Computed values

At the GGA-PBEsol level, the O atom occupying a grain-boundary interstice in hcp Ru, asymmetric 22° boundary, (10 -9 -1 7)/(5 -11 6 7) (MLIP stability rank 40/136 (rank 1 most stable), solute coverage 0.84 atoms/nm²) (remark: not checked against measurements) shows a solute energy relative to that at its most favourable site in bulk Ru (negative values indicate a segregation tendency) of -1.82 eV.